| Compound | Space group | System | Method | Result |
|---|---|---|---|---|
| O3 Y2 Zr1 | P-3m1, no. 164 | - | r2SCAN | volume 13.2 A^3/atom |
| In1 N5 Sc4 | I4/m, no. 87 | - | LAK | hole conductivity effective mass (directional harmonic mean) 0.473 mₑ |
| Co1 Cu2 Ta1 | Pmmn, no. 59 | - | PBEsol+DMFT | highest long-lived on-site d-electron moment in the paramagnetic (PM) phase 0.050 μ_B; maximum equal-time d-shell moment 1.407 μ_B; mass enhancement m*/m 1.102 |
| Ba1 F6 Sn1 | Fm-3m, no. 225 | (111) biaxial strain, ε = +1.6% | r2SCAN | calculated Eg (direct) 6.726 eV |